Simulation summary

B4N3Sb in Amm2 by r²SCAN -> density of states within about 0.4 eV of the Fermi level 0.103 states/eV per atom
monoclinic RhBi2 by GGA-PBEsol -> density of states within about 0.4 eV of the Fermi level 0.351 states/eV per atom
CrTiNbN3 in P-3m1, P-3m1 order with 33% unlike pairs by GGA-PBEsol (remark: doubtful) -> density of states within about 0.4 eV of the Fermi level 0.445 states/eV per atom, largest spin moment on one atom 2.269 μB, energy relative to the P3m1 order -1.048 meV/atom
Sn3C2Ge in No. 186 by GGA-PBEsol -> density of states within about 0.4 eV of the Fermi level 0.197 states/eV per atom
MgPdTe4 in No. 14, (010) plane strained biaxially by +0.5% by GGA-PBEsol -> density of states within about 0.4 eV of the Fermi level 0.461 states/eV per atom, energy relative to the unstrained cell 0.307 meV/atom, mean in-plane stress, positive in tension 0.371 GPa
Pt3IrSi4 in No. 8, uniaxial [001] strain of -1.5% by SCAN -> density of states within about 0.4 eV of the Fermi level 0.210 states/eV per atom
TaSi5Ge6 in C2 by GGA-PBE (remark: doubtful) -> density of states within about 0.4 eV of the Fermi level 0.296 states/eV per atom
Pt8GeSi7 in Pm, +4.5% shear strain between [100] and [001] by GGA-PBEsol -> density of states within about 0.4 eV of the Fermi level 0.259 states/eV per atom, energy relative to the unstrained cell 9.618 meV/atom, shear stress 4.528 GPa
Cu2FeSe3 in No. 187 by r²SCAN (remark: not the ground state) -> density of states within about 0.4 eV of the Fermi level 0.545 states/eV per atom, spin polarisation near the Fermi level -53.97 %, largest spin moment on one atom 3.134 μB
NbWMo2Ge8 in No. 47 by PBE+rVV10L -> density of states within about 0.4 eV of the Fermi level 0.306 states/eV per atom
LuVAg in Fmm2, on the lattice of LuVCd by GGA-PBE -> density of states within about 0.4 eV of the Fermi level 0.955 states/eV per atom, largest spin moment on one atom 2.494 μB
W2MoS9 in No. 65, 2 GPa by GGA-PBEsol -> density of states within about 0.4 eV of the Fermi level 0.594 states/eV per atom